r²SCAN predicts that the Ca-Mg-Zn compound Ca₃MgZn (space group No. 63) has a nearest-neighbour Ca–Mg distance of 3.28 Å and a nearest-neighbour Ca–Zn distance of 3.29 Å.
r²SCAN predicts that the Ba-Rh-Ga compound Ba₃Rh₄Ga₄ (space group No. 217) has a reflectance trough wavelength of 520 nm and a dip reflectance of 37 %.
r2SCAN+U shifted to the HSE06 gap predicts that lithium magnesium manganese oxide (Li₂Mg₃MnO₆) (space group No. 12) has a refractive index at 589 nm for light polarized along b of 2.02, a refractive index n at 589 nm for polarisation normal to (100) of 2.04 and a c-axis refractive index at 589 nm of 2.10.
r²SCAN predicts that Zr3InN (space group P-1) has a formation enthalpy of -0.96 eV per atom.